{"formula": "HfTa4C5", "sg": "R-3m", "case": "Ti substituting for Hf, 1 in 4", "xc": "r2SCAN", "lattice constant a [Å]": 3.170, "unit-cell parameter c [Å]": 38.78, "mean dopant-site bond length (CN = 6) [Å]": 2.244, "relative change in volume per atom [%]": -0.847}
{"formula": "ordered Si0.5Ge0.5", "sg": "Pnma, No. 62", "case": "substitutional Sb impurity at the Ge site, 1 of 16 replaced", "xc": "PET-OMat-S (machine-learned potential)", "energy of substitution [eV]": 0.68}
{"formula": "Suzuki-type Na6MnCl8", "xc": "PBE", "lattice constant a [Å]": 11.33, "mass density [g/cc]": 2.174, "mean NN distance [Å]": 2.710, "average distance from Na to its 6 nearest neighbors [Å]": 2.842, "expt.": "a = 11.227 Å (Mg6MnO8 type, powder, 300 K, X-ray and neutron diffraction)"}
{"formula": "Pd2Pt4Ge3 (010)", "sg": "Amm2, No. 38", "case": "17.4 Å thin film", "xc": "PBE", "work function [eV]": 4.96}
{"formula": "ordered CdS0.5Se0.5 (110)", "sg": "P4/mmm, No. 123", "case": "13.8 Å thin film", "xc": "PBEsol", "calculated E_gap [eV]": 0.00}
{"formula": "Ir5CoAl6", "sg": "Cmmm, No. 65", "case": "neutral Ir vacancy (site 2 of 3), 36-site supercell", "xc": "PBE", "mean outward displacement of first-shell atoms from the defect site [Å]": -0.131, "max. displacement of host atoms [Å]": 0.145}
{"formula": "epsilon-InSe", "case": "2D sheet, 3-layer", "xc": "PBE+D3(BJ)", "mean NN distance [Å]": 2.656, "thickness between the outermost atoms [Å]": 21.97, "avg. interlayer spacing [Å]": 8.301}
{"formula": "BaPb3 (0001)", "sg": "R-3m, No. 166", "case": "14.3 Å thin film", "xc": "PBEsol", "DOS near EF (about ±0.2 eV) [states/eV per atom]": 0.458}
{"formula": "CuPt-ordered InP0.5As0.5 (11-20)", "case": "8.4 Å thin film", "xc": "PBEsol", "VBM depth below vacuum [eV]": 5.07}
{"formula": "ZrTiSnSe6", "case": "neutral Se vacancy (next to 2 Ti and 1 Zr) in a sheet, 27-atom cell", "xc": "PBEsol", "thickness between the outermost atoms [Å]": 3.434, "mean outward displacement of first-shell atoms from the defect site [Å]": 0.356, "max. displacement of host atoms [Å]": 0.590}
{"formula": "AgAu", "sg": "P4/mmm", "xc": "PBE", "compression modulus [GPa]": 120}
{"formula": "Ge5SiAsP5", "case": "neutral As on the P site (site 3 of 5) in a sheet, 36-site supercell", "xc": "PBE", "remark": "doubtful", "EA [eV]": 4.17}
{"formula": "TiTaGe2Si2", "sg": "C2", "xc": "PET-MAD-S 1.6 (machine-learned potential)", "Voigt–Reuss–Hill shear modulus [GPa]": 109.1, "aggregate Young's modulus Y (VRH) [GPa]": 261.2}
{"formula": "ordered Si1.5Ge1.5N4", "sg": "Pm, No. 6", "case": "neutral N vacancy (site 2 of 8), 28-site supercell", "xc": "PBEsol", "net spin magnetization integrated over the cell [Bohr magnetons]": 1, "maximum local spin moment [Bohr magnetons]": 0.168}
{"formula": "As", "sg": "Cmce, No. 64", "case": "neutral lattice vacancy, 24-atom simulation cell, with respect to the elemental phases", "xc": "r2SCAN", "remark": "doubtful: it includes the strain energy of another functional's geometry", "defect formation enthalpy ΔHf [eV]": 1.35}
{"formula": "L10 FePt (110)", "case": "9.5 Å thin film", "xc": "PBEsol", "net magnetic moment μ [μ_B/atom]": 1.70}
{"formula": "InGa5Se6", "case": "2D sheet", "xc": "revPBE", "remark": "doubtful", "VBM depth below vacuum [eV]": 5.65}
{"formula": "TiNb2TaC4", "sg": "P2/m, No. 10", "case": "neutral Ta on the Nb site (site 2 of 2), 32-atom simulation cell, with respect to the elemental phases", "xc": "rev-vdW-DF2", "remark": "doubtful: it includes the strain energy of another functional's geometry", "defect formation enthalpy ΔHf [eV]": -0.08}
{"formula": "TiMoRh3Co3", "sg": "P4mm, No. 99", "case": "neutral Mo vacancy, 32-site supercell", "xc": "PBEsol", "remark": "doubtful", "net spin magnetization integrated over the cell [Bohr magnetons]": 1.524, "maximum local spin moment [Bohr magnetons]": 0.233}
{"formula": "BPS4 (100)", "sg": "I-4, No. 82", "case": "13.2 Å thin film", "xc": "r2SCAN", "EA [eV]": 3.37}
{"formula": "ilmenite-type MnTiO3", "case": "substitutional In impurity at the Ti site, 1 of 8 replaced", "xc": "PBE", "energy of substitution [eV]": 5.11}
{"formula": "MoB2", "sg": "P63/mmc", "xc": "PBEsol", "C33 [GPa]": 886.7, "C44 [GPa]": 258.3, "Poisson's ratio (Voigt–Reuss–Hill average)": 0.198, "longitudinal wave speed cL in a polycrystal [km s⁻¹]": 9.310, "aggregate shear-wave velocity VS [km s⁻¹]": 5.716, "θD from the mean sound velocity [K]": 890.2, "expt.": "MoB2 (phase not stated): Debye temperature 534 K (calorimetric, low temperature, acoustic modes only convention, low-temperature heat capacity)"}
{"formula": "CdMg4ZnO6", "sg": "P1, No. 1", "xc": "PBEsol", "direction-averaged hole mass mh (harmonic mean) [mₑ]": 1.127, "formation energy referenced to the R3 phases of CdZn5O6 and CdMg5O6 [meV/atom]": -2.786}
{"formula": "YCI", "sg": "C2/m, No. 12", "case": "2D sheet, 1 monolayer", "xc": "LDA", "DOS near EF (about ±0.2 eV) [states/eV per atom]": 0.257}